Calculated properties

crystal & symmetry & method & remark & E_mix (ref. WSnS4 and WHfS4, both Pmma) [meV per atom] \\
\hline
W2HfSnS8 & Pmm2 & PET-OMat-S (machine-learned potential) & doubtful: it includes the strain energy of another functional's geometry & 0.304 \\